{"compound": "Ir2CoFe3", "space_group": "Cmmm", "method": "r2SCAN", "formation energy [eV/atom]": -0.06}
{"compound": "Ni2MnLa", "space_group": "P4/mmm", "method": "r2SCAN", "formation energy [eV/atom]": -0.07}